Computed values

[r2SCAN] Nb6VAl in Pm-3: vanadium site moment = 1.22 μB
[r2SCAN+U] hexagonal Mn₃Sr₅O₁₂F in P6₃/m: manganese site moment = 1.55 μB
[r2SCAN] monoclinic vanadium chromium arsenide V₂CrAs₄ in C2/m: vanadium site moment = 0.91 μB, chromium site moment = 2.51 μB
[r2SCAN] trigonal Am₆CrSi₂S₁₄ in P3: chromium site moment = -2.62 μB
[r2SCAN+U] hexagonal potassium cobalt oxide K₃CoO₃ in P6₃/m: cobalt site moment = 2.65 μB, oxygen site moment = 0.32 μB
[r2SCAN+U] La2NiInO6 in P21/c: nickel site moment = 1.06 μB
[r2SCAN+rVV10] UBr2F in R3m: uranium site moment = 2.51 μB
[r2SCAN+rVV10] rhombohedral silver thorium iodide Ag₃ThI₈ in R3̄m: silver site moment = 0.08 μB